Computed values

h-ScN (P63/mmc), (11-20) surface, 5.5 Å film by DFT-LDA -> EA 2.22 eV
(100) ZnPbPF surface (P4/nmm), 7.9 Å film by GGA-PBE -> EA 3.47 eV
(11-20) wurtzite AlP surface, 9.7 Å film by DFT-LDA -> EA 3.95 eV
(10-10) 2H-AlN surface, 8.1 Å film by DFT-LDA -> EA 3.23 eV [measured: AlN (P63mc): electron affinity = 1.9 eV]
(110) LiH surface (Fm-3m), 9.8 Å film by GGA-PBEsol -> EA 1.45 eV
MgSb2O6 (P42/mnm), (100) surface, 4.7 Å film by r2SCAN+D4 -> EA 6.11 eV
(001) rock-salt MgSe surface, 10.9 Å film by GGA-PBE -> EA 3.50 eV
(010) ordered PbS0.5Te0.5 surface (C2/m), 4.4 Å film by GGA-PBE -> EA 3.26 eV
(001) ordered Zr0.5Ti0.5O2 surface (I41/a), 7.8 Å film by GGA-PBE -> EA 4.32 eV
(100) HfO2 surface (P42/nmc), 3.5 Å film by HSE06@PBE -> EA 1.59 eV [measured: HfO2 (phase not stated): electron affinity = 2.7 eV]
InAlO3 (R3c), (11-20) surface, 10.3 Å film by HSE06@PBE -> EA 4.46 eV
(110) HfNF surface (F-43m), 16.3 Å film by GGA-PBEsol -> EA 1.82 eV